With optB88-vdW, we obtain for Hf3S4Te2 (C2/m) a formation energy of -1.51 eV per atom.
With PET-OMat-S (machine-learned potential), we obtain for Au$_2$LaSbAs (No. 129) a formation energy of -0.58 eV per atom.
Calculations on ScCd$_2$LiTe$_4$ (No. 121) with PBEsol yield a formation energy of -0.66 eV per atom.
With OFR2, we obtain for Ga$_3$PtY$_4$ (No. 44) (remark: doubtful: it includes the strain energy of another functional's geometry) a formation energy of -0.85 eV per atom.
Calculations on BiNa$_2$RbCs$_3$As (No. 156) with PBEsol yield a formation energy of -0.35 eV per atom.
With r2SCAN, we obtain for PbHg2ZnTe4 (R3m) a formation energy of -0.19 eV per atom.
Calculations on Mg$_4$Eu$_3$Sr (No. 123) with PET-OMat-S (machine-learned potential) yield a formation energy of -0.08 eV per atom.
With PBEsol+D3, we obtain for Zn$_3$MgS$_2$Se$_2$ (No. 35) (remark: doubtful: it includes the strain energy of another functional's geometry) a formation energy of -0.89 eV per atom.
Calculations on PbTaCa$_2$O$_6$ (No. 146) with MS-PBEl (remark: doubtful: it includes the strain energy of another functional's geometry) yield a formation energy of -2.38 eV per atom.
Calculations on Li3LaSb2 (P-3m1) with PET-OMat-S (machine-learned potential) yield a formation energy of -0.88 eV per atom.
Calculations on Zr3Ti3C2N4 (Pmm2) with r2SCAN yield a formation energy of -1.65 eV per atom.
With r2SCAN, we obtain for GaAl5B2N8 (P3m1) a formation energy of -1.23 eV per atom.
Calculations on Ga$_2$ZnCuZr$_4$ (No. 166) with PBEsol yield a formation energy of -0.38 eV per atom.
With r2SCAN+D3(BJ), we obtain for HfGe$_2$SSe$_5$ (No. 8) a formation energy of -0.59 eV per atom.
Calculations on PbCo$_2$Mn (No. 225) with MACE-MPA-0 (machine-learned potential) yield a formation energy of 0.25 eV per atom.
Calculations on C$_2$H$_6$N$_4$Se$_2$ (No. 14) with PBEsol+D3(BJ) (remark: doubtful: it includes the strain energy of another functional's geometry) yield a formation energy of -0.03 eV per atom.